Computed values

Formula; Symmetry; System; Method; Remark; Result
tungsten disilicide; I4/mmm, tetragonal; interstitial Au diffusion; DFT-r2SCAN; "not checked against measurements; may not be converged with the cell's size"; E_sol of Au at the highest saddle point (μ_Au = E_bulk) 8.12 eV
reaction Ru(tmm)(CO)3* → Ru(CO)3* + tmm* on Ru(0001) precovered with 7.5 H per nm²; -; 1.59 nm² cell, tmm: trimethylenemethane; RPBE//rev-vdW-DF2; "an adsorbed state may be short-lived; DFT didn't follow the whole path"; forward activation barrier from the adsorbed reactant 0.59 eV
silicon; -; interstitial Al (Al_{i}), most stable geometry for each charge state; DD-r²SCAN; -; isotropic elastic dipole in charge state +2 with the Fermi level at the VBM (positive for lattice expansion) 7.5 eV
gas-phase EI fragmentation pathway SiHClBrI + e⁻ → SiClBrI + H⁺ + 2e⁻; -; -; CCSD(T)//ωB97X-D3(BJ); not checked against measurements; thermochemical threshold E_th(0 K) 17.34 eV
gas-phase reaction CH3CH2OH + cyclo[OSiH2OSiH2] → CH3CH2OSiH2OSiH2OH; -; "second reactant: a molecular model of a siloxane ring of two Si; surface modeled: silica"; PW6B95-D3(BJ)//ωB97X-D3(BJ); not checked against measurements; singlet TS enthalpy relative to isolated reactants (T = 298 K) 21.3 kJ/mol
the gas-phase addition MoOCl4 + SiH2Cl2 → Mo(SiH2ClO)Cl5; -; -; r²SCAN-D4//ωB97X-D3(BJ); not checked against measurements; enthalpy of reaction at 298 K 30.9 kJ/mol
aqueous cleavage of the Si-O bond of SiH2(SiH3)-OH (a cluster model of silicon) by HF2⁻; -; microsolvated by 3 extra waters, 1 mol/L etchant, associative route; ωB97M-V/SMD//B3LYP-D4; this method missed its lab check; "maximum Gibbs energy rise from the reactants or any minimum to a later transition state at 25 °C 54.7 kJ/mol; base-10 logarithm of the per-bond Eyring rate in s⁻¹ at 25 °C and an etchant concentration of 1 mol L⁻¹ 3.2; log_10 of the per-bond second-order Eyring rate constant (M⁻¹ s⁻¹) at 25 °C in the dilute limit 3.2"
gaseous IrMeF3⁺; -; singlet, cation of: trifluoro(methyl)iridium; B2GP-PLYP-D3(BJ)//ωB97X-D3(BJ); -; triplet energy relative to the singlet (without ZPE) 0.25 eV
CuAl2; I4/mcm; Br trapped at a vacancy of Al, Br next to 6 Al and 4 Cu; DFT-r2SCAN; -; "closest Br-Al contact 2.56 angstrom; closest Br-Cu contact 2.73 angstrom; distance from Br to the nearest ideal Al lattice site (vacant) 1.06 angstrom"
Ir(111) with adsorbed F2 and no other surface species or termination layer; -; coverage 0.98 per nm², reacted: split into 2 × F (on Ir), 1 F-F bond opened; r²SCAN+rVV10; -; non-local dispersion part of the adsorption energy -0.16 eV
clean NiSi(010) (Pnma setting, b the shortest axis); -; Cl atom (bonded to Hf) of intact adsorbed HfCl4, coverage 0.89 × 10¹⁴ cm⁻²; r²SCAN ΔSCF on r²SCAN+rVV10 geometries; "its lab check passed, but had no case like this; the thin slab distorts; the surface is metastable, as it has a lower form"; Cl 2p3/2 XPS peak position on a Fermi-referenced binding-energy scale calibrated with one measured line 198.79 eV
clean copper (111) surface; -; "reaction Hf(NO3)4 → HfN4O12* (with its ring open) at a full inhibitor layer of acetylacetone (enol) (bound by Hacac → C5H7O2* + ½ H2; 2.7 per nm²), 1.48 nm² slab cell, gas phase at 10 Pa"; transition-state theory on r²SCAN+rVV10; "not checked against measurements; the inhibitors move aside, over an unknown barrier; with estimated vibrations"; "base-10 logarithm of the per-site net rate in s⁻¹ at 150 °C, assuming no competing reactions 4.1; base-10 logarithm of the per-site net rate in s⁻¹ at 250 °C, assuming no competing reactions 4.0; base-10 logarithm of the per-site net rate in s⁻¹ at 350 °C, assuming no competing reactions 4.0"
an isolated pair of neutral S and K atoms; -; lowest electronic state found, the interaction energy over the bare nuclei's repulsion; scalar-relativistic r²SCAN; not checked against measurements; "screening function of the repulsive pair potential at 1 Å 0.0190; screening function of the repulsive pair potential at 1.1 Å 0.0133; screening function of the repulsive pair potential at 1.2 Å 0.00941; screening function of the repulsive pair potential at 1.3 Å 0.00676; screening function of the repulsive pair potential at 1.4 Å 0.00497; screening function of the repulsive pair potential at 1.5 Å 0.00361"
bare Mo(110); -; inhibitor layer of CF3COOH (bound by CF3COOH → C2OF3* + O* + ½ H2), 1.54 nm² cell; r²SCAN+rVV10; "this method missed its lab check on layers' densities and losses; the first product reacted further"; incremental reaction energy per molecule from 3.9 to 4.6 molecules per nm² -1.32 eV
Si(110) surface with all other surface sites capped by H; -; "reaction PH3(g) → PH2* + H* (dissociative adsorption; PH2 goes to the Si atom and H to the Ge atom) at two bonded surface atoms (bare Si and bare Ge), 1.25 nm² simulation cell"; transition-state theory on HSE06-D3(BJ)//r²SCAN+rVV10; r2SCAN+rVV10 missed its lab check on barriers; "log rate (base 10, s⁻¹ per free site) with the gas at 1 Torr as the initial state, at 600 °C 4.3; log rate (base 10, s⁻¹ per free site) with the gas at 1 Torr as the initial state, at 800 °C 3.9; log rate (base 10, s⁻¹ per free site) with the gas at 1 Torr as the initial state, at 1000 °C 3.7; log10 k_ads→TS (k in s⁻¹) at 400 °C 7.2; log10 k_ads→TS (k in s⁻¹) at 600 °C 8.4; log10 k_ads→TS (k in s⁻¹) at 800 °C 9.2"
a-InGaZnO (In:Ga:Zn = 1:2:1); -; "O atom (of a hydroxyl; neighbours Ga at 2.05 Å (which has 5 O), Ga at 2.20 Å (4 O), In at 2.40 Å (7 O); H at 0.984 Å; 0.98 Å from the defect) at interstitial H (charge -1; as a hydroxyl; nearest metals Ga at 2.5 Å, Ga at 2.6 Å, Ga at 2.6 Å, Ga at 2.6 Å and In at 2.6 Å)"; DFT-r2SCAN; "such values missed their lab check; a learned potential made the glass; metals trap two of the electrons, and in HSE06 such forms are almost never as stable as charge +1; the sign means little, as η is near 1"; "nuclear quadrupole coupling constant C_Q of ¹⁷O 4.59 MHz; asymmetry parameter of the nuclear quadrupole interaction 0.94"
Ge(110) surface with all other surface sites capped by H; -; reaction SiH2I2(g) → SiH2I* + I* (dissociative adsorption) at two bonded surface atoms (bare Ge and bare Ge), 1.36 nm² simulation cell; HSE06-D3(BJ)//r²SCAN+rVV10 with a ωB97M-V cluster correction; not checked against measurements; "adsorption energy before reaction, E(adsorbed) − E(separated) -0.72 eV; energy of reaction, from isolated reactants to product -2.36 eV"
amorphous InGaZnO4 cooled from the melt at 3 K/ps; -; "In atom (bonded to 5 O; 3.89 Å from the defect) at an O vacancy holding two H (charge +2; as one H on metal and a hydroxyl; the missing O was bonded to 1 In, 1 Ga and 1 Zn; nearest metals In at 2.0 Å, Ga at 2.0 Å, Zn at 2.5 Å, Zn at 2.9 Å and Ga at 2.9 Å)"; HSE06 on r²SCAN geometries; "such values missed their lab check, which had only other elements; a learned potential made the glass"; QCC C_Q for In-115 259 MHz
Pd2NiTe2; Ibam, orthorhombic; r2SCAN cell and atomic positions, with b > a > c; r²SCAN + Boltzmann transport with a constant mean free path; not checked against measurements; "three-axis average of the transverse orbital MR at a field-mean free path product of 100 T nm 4.5 %; three-axis average of the transverse orbital MR at a field-mean free path product of 1000 T nm 77 %; longitudinal orbital magnetoresistance Δρ/ρ at Bℓ = 100 T nm, averaged over three axes 1.8 %; longitudinal orbital magnetoresistance Δρ/ρ at Bℓ = 1000 T nm, averaged over three axes 28 %"
wurtzite-structure Al0.83Sc0.17N with 12.5% of its cation sites occupied by In; -; no applied stress, one SQS realization with cell contents Al34Sc8In6N48; DFT-HSE06; the same calculation in r2SCAN+rVV10 missed its lab check; electromechanical coupling factor kt² 10.4 %
gallium nitride; -; Se-for-N substitution (SeN), charge state +1, free-carrier scattering neglected, defect concentration 1 × 10²⁰ cm⁻³, directionally averaged; r²SCAN + T-matrix and Boltzmann transport; this method missed its lab check on dopants that give free carriers; κ_lat at 300 K with the defects modeled as pure mass disorder 165 W/(m K)
HI adsorbed on the Al/Sc termination of Al3Sc(111); -; -; optB88-vdW//rev-vdW-DF2; the same calculation in rev-vdW-DF2 missed its lab check; E_ads (negative if bound) -0.56 eV
ZrO2 in the tetragonal P42/nmc phase with 3.12% lanthanum and 3.12% niobium substitution on the cation sublattice; -; no applied stress, one SQS realization with cell contents Zr30LaNbO64; r²SCAN+rVV10; -; "average effective coordination number of O 3.2; average bond length of O 2.149 angstrom"
rutile TiO2 with 2 La for Ti and 1 O vacancy in 8 formula units; -; lowest arrangement found, (110) film at 0% biaxial strain, space group P1; r²SCAN+rVV10; "not checked against measurements; the rutile cell is partly reconstructed; for one orientation of the dopants"; "effective CN of La atoms 5.9; maximum displacement of lanthanum atoms from their ideal sites 0.79 angstrom; maximum displacement of oxygen atoms from their ideal sites 0.77 angstrom"